Simulation summary

* interface of β-Al$_{1.25}$In$_{0.25}$Ga$_{0.5}$O$_3$ with β-Ga$_2$O$_3$ grown on β-Ga$_2$O$_3$(001): a dielectric-dependent hybrid+SOC (remark: this method failed a lab check: barrier for holes) valence band step from β-Ga$_2$O$_3$ to β-Al$_{1.25}$In$_{0.25}$Ga$_{0.5}$O$_3$ -0.231 eV
* Pnma TaVO5(101) on Fd-3m C(100): r2SCAN+rVV10 with HSE06 band edges valence band step from C to TaVO$_5$ -1.91 eV, conduction band step from C to TaVO$_5$ -3.72 eV